Calculations on LiTaTe2 in #194 with GGA-PBEsol yield a softest optical mode frequency at q = 0 (negative if unstable) of 31.62 cm⁻¹.
Calculations on Ti3Rh6SnPb2 in #71 with MACE-MPA-0 (machine-learned potential) yield a softest optical mode frequency at q = 0 (negative if unstable) of 69.95 cm⁻¹.
Calculations on Ti4PbSiN2 in #10 with HSE yield a softest optical mode frequency at q = 0 (negative if unstable) of -42.66 cm⁻¹.
With GGA-PBEsol, we obtain for ScAgSe2 in #156 a softest optical mode frequency at q = 0 (negative if unstable) of 58.15 cm⁻¹, a one-third of the trace of the high-frequency dielectric tensor of 10.44 and a directionally averaged long-wavelength refractive index of 3.232.
Calculations on TiFe2In in #123 with rVV10 yield a softest optical mode frequency at q = 0 (negative if unstable) of 115.4 cm⁻¹.
Calculations on Cd2Hg2SSe3 in R3m with PET-MAD-S 1.6 (machine-learned potential) yield a softest optical mode frequency at q = 0 (negative if unstable) of 18.89 cm⁻¹.
Calculations on CsMg4PAs2 in #123 with r²SCAN yield a softest optical mode frequency at q = 0 (negative if unstable) of 44.47 cm⁻¹.
With SevenNet-0+D3(BJ) (machine-learned potential), we obtain for Y4HfZr3O14 in #166 a softest optical mode frequency at q = 0 (negative if unstable) of 20.20 cm⁻¹.
With GGA-PBEsol, we obtain for NiIr7 in #139 a softest optical mode frequency at q = 0 (negative if unstable) of 105.5 cm⁻¹.
With SevenNet-l3i5 (machine-learned potential), we obtain for MnNbZn6 in P4/mmm a softest optical mode frequency at q = 0 (negative if unstable) of 76.84 cm⁻¹.
Calculations on PtAg4In in #187 with MACE-MPA-0 (machine-learned potential) yield a softest optical mode frequency at q = 0 (negative if unstable) of -46.61 cm⁻¹.
Calculations on MgCdHgTe3 in #20 with PET-MAD-S 1.6+D3(BJ) (machine-learned potential) yield a softest optical mode frequency at q = 0 (negative if unstable) of 25.26 cm⁻¹.